1. Pd3CoB4 (palladium cobalt boride) in Pm: r2SCAN meta-GGA (remark: doubtful: it includes the strain energy of another functional's geometry) energy of formation 0.0 eV per atom
2. TaNb2C3 in C2/m, C2/m order: DFT (PBE) energy of formation -0.6 eV per atom
3. Mn4SeTe3 in P4mm: MS2 (remark: doubtful: it includes the strain energy of another functional's geometry) energy of formation -0.4 eV per atom
4. PbSnS2 (lead tin sulfide) in Pmm2: DFT-LDA energy of formation -0.6 eV per atom
5. In2S2Se in Cc: PBE+D4 (remark: doubtful: it includes the strain energy of another functional's geometry) energy of formation -0.6 eV per atom
6. Ge5Se4Te in C2/m: PET-OMat-S (machine-learned potential) energy of formation -0.2 eV per atom
7. Ge5Si3C2 in Cm: DFT (PBE) energy of formation 0.3 eV per atom
8. 6H-SiC in P63mc, initial space group P63mc, form 2: MACE-MPA-0 (machine-learned potential) energy of formation -0.3 eV per atom [experimental value: formation enthalpy -65.2 kJ/mol (6H, 298 K)]
9. Zn3GaN (zinc gallium nitride) in Pm-3m: PET-OMAD-S (machine-learned potential) energy of formation 0.3 eV per atom
10. LuScF6 (lutetium scandium fluoride) in P-3m1: WC energy of formation -4.0 eV per atom
11. ScInN2 (scandium indium nitride) in P3m1: r2SCAN meta-GGA (remark: doubtful: it includes the strain energy of another functional's geometry) energy of formation -1.0 eV per atom
12. YLuO3 (yttrium lutetium oxide) in I4/mcm: SevenNet-0 (machine-learned potential) energy of formation -3.3 eV per atom